Calculated properties

Within MACE-MPA-0 (machine-learned potential), FeO3Y [R-3, rhombohedral] (remark: without LO-TO splitting) is found to have a maximum zone-center phonon frequency (no LO-TO splitting) of 582 1/cm. Within PBE, ordered Ta0.5Nb0.5N [Cm, monoclinic] is found to have a heat of formation of -1.20 eV/atom. rutile GeO2 (relaxed from the Pnnm structure) was studied in PBE, where its energy difference ΔE vs. the rutile-type polymorph equals 0.000 meV/atom. CN4TiW4 [P3m1, trigonal] was studied in PBE, where its V/N equals 10.3 A^3/atom. Within PBE, ErFeSn4 [Pmma] is found to have a V/N of 24.0 A^3/atom. PtIn2 [Fm-3m] was studied in PET-OMat-S (machine-learned potential), where its K_0 equals 87 GPa. Within PBE0, ordered In0.5Sc0.5N [P-4m2, tetragonal] (+1% (001) biaxial strain, out-of-plane dimension fixed) is found to have a computed minimum direct energy gap of 3.601 eV. CW2 [Pbcn, orthorhombic] (-0.8% strain applied along the [001] axis) was studied in PBEsol, where its lowest ω_opt(Γ) (< 0 if imaginary) equals 106.5 1/cm. Within PBEsol, AlAsGa2P2 [I-4m2, tetragonal] is found to have a computed minimum direct energy gap of 1.348 eV. An atomically thin sheet of SSeZr was studied in HSE06, where its computed band-gap energy equals 1.33 eV. Li2AgP [Cmcm] was studied in revPBE+D3(BJ) (remark: doubtful: the gap is so narrow that the bands may be crossed or inverted), where its computed band-gap energy equals 0.09 eV. Within r2SCAN, LuO9V3 [P2_1/m, monoclinic] is found to have a largest atomic spin magnetic moment of 0.000 μ_B.